DFT results

r²SCAN run on Bi2InO4F (space group #12), (001)-plane biaxial strain: +0.8% finished: length of lattice vector a = 10.72 Å, b lattice parameter = 3.454 Å, lattice constant c = 6.790 Å, theoretical density = 8.988 g/cc, mean distance to the closest neighbouring atom = 2.276 Å, d_min(O–first shell) = 2.199 Å
r²SCAN+rVV10 run on V4ZrS10 (space group #164), (0001)-plane biaxial strain: -2% finished: length of lattice vector a = 3.291 Å, lattice constant c = 28.89 Å, theoretical density = 3.771 g/cc, mean distance to the closest neighbouring atom = 2.391 Å, d_min(S–first shell) = 2.365 Å, maximum distance from S to its first-shell neighbors = 2.495 Å
r²SCAN run on Cu2ZnGaTe4 (space group #82), ε_[100] = -1%, uniaxial finished: length of lattice vector a = 5.964 Å, lattice constant c = 12.07 Å, theoretical density = 5.975 g/cc, mean distance to the closest neighbouring atom = 2.570 Å, d_min(Zn–first shell) = 2.631 Å, maximum distance from Zn to its first-shell neighbors = 2.633 Å
HSE run on wurtzite zinc telluride, ε_[11-20] = +2%, uniaxial finished: length of lattice vector a = 4.332 Å, lattice constant c = 7.105 Å, theoretical density = 5.477 g/cc, mean distance to the closest neighbouring atom = 2.659 Å, d_min(Te–first shell) = 2.659 Å, maximum distance from Te to its first-shell neighbors = 2.675 Å [observed: unstrained ZnTe (sphalerite type, F-43m): density 5.641 g/cm³ (298 K, X-ray diffraction); unstrained ZnTe (wurtzite, P63mc): a = 4.31, c = 7.09 Å (298 K)]